Simulation summary

RhCsS₂ (#166) by WC => hole eff. mass (directional harmonic avg.) 0.999 mₑ
ScRbSeS (#6), 3/3 superlattice by PBEsol0 => theoretical band gap 3.22 eV